Task: estimate the r2SCAN result for substitutional gold on the ruthenium site in RuLa3 [No. 62] (1 in 8).
Answer: lattice constant a 7.340 Å, lattice constant b 10.06 Å, lattice constant c 6.802 Å, mean distance from the doped site to its 6 nearest neighbours 3.117 Å and change in volume per atom 0.739 %

Q: What does r2SCAN give for substitutional germanium on the aluminum site in AlTlAg2S4 [No. 82] (1 in 4)?
A: The lattice constant a is 5.827 Å, the lattice constant c is 11.15 Å, the mean distance from the doped site to its 4 nearest neighbours is 2.253 Å and the change in volume per atom is 1.348 %.

Task: estimate the r2SCAN result for CuAuRh2Sc4 [No. 166].
Answer: lattice constant a 4.609 Å and lattice constant c 22.66 Å

Q: What does r2SCAN+D3(BJ) give for AlInS3 [No. 36]?
A: The lattice constant a is 3.760 Å, the lattice constant b is 19.25 Å, the lattice constant c is 6.133 Å, the density is 3.562 g/cm³, the mean distance to the nearest neighbour is 2.309 Å and the mean distance from S to its nearest neighbour is 2.264 Å.

Task: estimate the r2SCAN result for Ti substituting for In (site 1 of 2) in Ag2In2SiSe6 [Cc] (1 in 8).
Answer: lattice constant a 12.72 Å, lattice constant b 7.507 Å, lattice constant c 12.80 Å, mean distance from the doped site to its 4 nearest neighbours 2.532 Å and change in volume per atom -0.875 %

Q: What does r2SCAN give for La2Ca3 [No. 166]?
A: The lattice constant a is 3.842 Å, the lattice constant c is 48.00 Å, the density is 3.231 g/cm³, the mean distance to the nearest neighbour is 3.769 Å and the shortest distance between two atoms is 3.660 Å.

Task: estimate the r2SCAN result for Al5As4Sb [No. 8].
Answer: lattice constant a 13.54 Å, lattice constant b 4.084 Å and lattice constant c 10.01 Å

Q: What does HSE06 give for BaOsF6 [R-3m]?
A: The lattice constant a is 7.573 Å, the lattice constant c is 7.298 Å, the density is 6.068 g/cm³, the mean distance to the nearest neighbour is 2.051 Å and the shortest distance between two atoms is 1.940 Å.

Q: What does HSE06 give for CdSr2TeO6 [No. 12]?
A: The lattice constant a is 9.956 Å, the lattice constant b is 5.756 Å, the lattice constant c is 5.840 Å, the density is 6.174 g/cm³, the mean distance to the nearest neighbour is 2.068 Å and the β of the conventional cell is 124.7 °.

Q: What does PBEsol give for FeIrCaGe2 [No. 119]?
A: The lattice constant a is 4.058 Å, the lattice constant c is 10.26 Å, the density is 8.518 g/cm³, the mean distance to the nearest neighbour is 2.544 Å and the shortest distance between two atoms is 2.392 Å.

Q: What does r2SCAN give for TiAu4 [I4/m]?
A: The lattice constant a is 6.525 Å, the lattice constant c is 3.981 Å, the density is 16.37 g/cm³, the mean distance to the nearest neighbour is 2.809 Å and the shortest distance between two atoms is 2.800 Å.
Measurements on it find a = 6.485, c = 4.002 Å (tI10).

Task: estimate the r2SCAN result for Y2RhPd [P4/mmm].
Answer: lattice constant a 3.444 Å and lattice constant c 6.972 Å

Task: estimate the r2SCAN result for Ca substituting for Hg in zinc-blende HgSe [F-43m] (1 in 16).
Answer: lattice constant a 6.207 Å, mean distance from the doped site to its 4 nearest neighbours 2.823 Å and change in volume per atom 1.161 %

Task: estimate the r2SCAN result for HgLi2Br4 [No. 111].
Answer: lattice constant a 5.930 Å and lattice constant c 5.808 Å

Q: What does r2SCAN give for substitutional silver on the cadmium site in stannite CdCu2SiTe4 (1 in 4)?
A: The lattice constant a is 6.156 Å, the lattice constant c is 11.74 Å, the mean distance from the doped site to its 4 nearest neighbours is 2.775 Å and the change in volume per atom is -0.955 %.

Task: estimate the r2SCAN result for As substituting for Cu in Cu2HgSiS4 [Pmn21] (1 in 8).
Answer: lattice constant a 7.545 Å, lattice constant b 6.518 Å, lattice constant c 6.442 Å and change in volume per atom 2.992 %